Within HSE, gallium aluminum arsenide (Ga2AlAs3) (F222) (at the lattice parameters of Ga2AlSb3) is found to have a calculated band gap of 0.00 eV.